Calculations on the H_O defect, a single H in place of O, in a-InGaZnO$_4$ (defect charge +1, H bridging Zn and In at 1.57 and 2.25 Å respectively, H to nearest O 2.48 Å) with DFT-r2SCAN (remark: a learned potential made the glass; this method's wavenumbers just missed their lab check) yield a highest harmonic vibrational frequency of H of 1749 cm^-1 and a Bader net charge on hydrogen of -0.40 e.

Calculations on an H at an O vacancy site in amorphous Ga Zn oxide with Ga and Zn in the atomic ratio 1:1 (defect charge -1, H bridging Zn and Ga at 1.57 and 1.84 Å respectively, H to nearest O 2.32 Å) with DFT-r2SCAN (remark: a learned potential made the glass; this method's wavenumbers just missed their lab check) yield a highest harmonic vibrational frequency of H of 1776 cm^-1 and a Bader net charge on hydrogen of -0.43 e.

Calculations on an O vacancy holding one H in amorphous In-Ga-Zn oxide (In:Ga:Zn = 3:1:1) (charge -1, with H bonded to Zn at 1.68 Å, In at 1.83 Å, and 2.66 Å from the nearest O) with DFT-r2SCAN (remark: a learned potential made the glass; this method's wavenumbers just missed their lab check) yield a highest harmonic vibrational frequency of H of 1739 cm^-1 and a Bader net charge on hydrogen of -0.47 e.

With DFT-r2SCAN, we obtain for hydrogen interstitial defect in amorphous In-Ga-Zn oxide of metal composition In:Ga:Zn = 1:4:1 (H bound to a pair of Ga atoms at distances of 1.66 and 1.76 Å, q = -1, no O closer to H than the one at 2.27 Å) (remark: a learned potential made the glass; this method's wavenumbers just missed their lab check) a highest harmonic vibrational frequency of H of 1763 cm^-1 and a Bader net charge on hydrogen of -0.47 e.

With DFT-r2SCAN, we obtain for an O vacancy filled by one H in amorphous In-Ga-Zn oxide, In:Ga:Zn atomic ratio 2:1:1 (q = +1, H bound to Zn (1.93 Å), In (2.12 Å) and In (2.19 Å), with its nearest O at 2.81 Å) (remark: a learned potential made the glass; this method's wavenumbers just missed their lab check) a highest harmonic vibrational frequency of H of 945 cm^-1 and a Bader net charge on hydrogen of -0.52 e.

With DFT-r2SCAN, we obtain for an O vacancy holding one H in amorphous Ga-Zn oxide (Ga:Zn = 2:1) (charge -1, with H bonded to Ga at 1.60 Å, and 2.46 Å from the nearest O) (remark: a learned potential made the glass; this method's wavenumbers just missed their lab check) a highest harmonic vibrational frequency of H of 1716 cm^-1 and a Bader net charge on hydrogen of -0.45 e.

With DFT-r2SCAN, we obtain for interstitial hydrogen in amorphous indium zinc oxide (In:Zn = 5:1) (charge state -1, H bonded to In (1.71 Å), closest O 2.25 Å away from H) (remark: a learned potential made the glass; this method's wavenumbers just missed their lab check) a highest harmonic vibrational frequency of H of 1776 cm^-1 and a Bader net charge on hydrogen of -0.31 e.

With DFT-r2SCAN, we obtain for an O vacancy holding one H in amorphous Ga-Zn oxide (Ga:Zn = 5:1) (charge -1, with H bonded to Ga at 1.54 Å, and 2.40 Å from the nearest O) (remark: a learned potential made the glass; this method's wavenumbers just missed their lab check) a highest harmonic vibrational frequency of H of 2022 cm^-1 and a Bader net charge on hydrogen of -0.40 e.

With DFT-r2SCAN, we obtain for hydrogen interstitial defect in amorphous In-Ga-Zn oxide of metal composition In:Ga:Zn = 5:1:6 (charge state -1, H bonded to Zn (1.58 Å), closest O 2.62 Å away from H) (remark: a learned potential made the glass; this method's wavenumbers just missed their lab check) a highest harmonic vibrational frequency of H of 1713 cm^-1 and a Bader net charge on hydrogen of -0.39 e.

With DFT-r2SCAN, we obtain for an O vacancy filled by one H in amorphous In-Ga-Zn oxide, In:Ga:Zn atomic ratio 4:1:1 (q = +1, μ₃-H with r(In–H) = 2.06, 2.12, 2.19 Å and shortest r(O···H) = 2.71 Å) (remark: a learned potential made the glass; this method's wavenumbers just missed their lab check) a highest harmonic vibrational frequency of H of 1061 cm^-1 and a Bader net charge on hydrogen of -0.51 e.

With DFT-r2SCAN, we obtain for hydrogen interstitial defect in amorphous In-Ga-Zn oxide of metal composition In:Ga:Zn = 1:2:1 (charge state -1, H bonded to Ga (1.57 Å), closest O 2.54 Å away from H) (remark: a learned potential made the glass; this method's wavenumbers just missed their lab check) a highest harmonic vibrational frequency of H of 1857 cm^-1 and a Bader net charge on hydrogen of -0.39 e.

Calculations on an O vacancy holding one H in amorphous In-Ga-Zn oxide (In:Ga:Zn = 10:1:1) (charge +1, with H bonded to In at 1.76 Å, In at 2.23 Å, and 2.58 Å from the nearest O) with DFT-r2SCAN (remark: a learned potential made the glass; this method's wavenumbers just missed their lab check) yield a highest harmonic vibrational frequency of H of 1663 cm^-1 and a Bader net charge on hydrogen of -0.39 e.

With DFT-r2SCAN, we obtain for interstitial hydrogen in amorphous indium zinc oxide (In:Zn = 2:1) (defect charge -1, H bridging Zn and In at 1.81 and 1.85 Å respectively, H to nearest O 2.52 Å) (remark: a learned potential made the glass; this method's wavenumbers just missed their lab check) a highest harmonic vibrational frequency of H of 1484 cm^-1 and a Bader net charge on hydrogen of -0.45 e.

With DFT-r2SCAN, we obtain for hydrogen interstitial defect in amorphous In-Ga-Zn oxide of metal composition In:Ga:Zn = 3:2:1 (charge -1, with H bonded to In at 1.79 Å, Ga at 1.97 Å, Zn at 2.00 Å, and 2.16 Å from the nearest O) (remark: a learned potential made the glass; this method's wavenumbers just missed their lab check) a highest harmonic vibrational frequency of H of 1682 cm^-1 and a Bader net charge on hydrogen of -0.45 e.

With DFT-r2SCAN, we obtain for hydrogen interstitial defect in amorphous In-Ga-Zn oxide of metal composition In:Ga:Zn = 2:3:1 (charge state -1, H bonded to In (1.77 Å), closest O 2.57 Å away from H) (remark: a learned potential made the glass; this method's wavenumbers just missed their lab check) a highest harmonic vibrational frequency of H of 1608 cm^-1 and a Bader net charge on hydrogen of -0.42 e.

With DFT-r2SCAN, we obtain for interstitial H in amorphous Ga-Zn oxide (Ga:Zn = 1:5) (charge -1, with H bonded to Zn at 1.56 Å, and 2.68 Å from the nearest O) (remark: a learned potential made the glass; this method's wavenumbers just missed their lab check) a highest harmonic vibrational frequency of H of 1714 cm^-1 and a Bader net charge on hydrogen of -0.40 e.